Task: estimate the PET-OMat-S (machine-learned potential) result for Lu₄GeAsSe₂ in #10.
Answer: atomic volume 23 Å³/atom